Within r²SCAN, orthorhombic K4Pd2H6BrCl [Imm2] is found to have an alloy formation enthalpy from the Amm2 parent compounds K2PdH3Cl and K2PdH3Br of 0.708 meV/atom.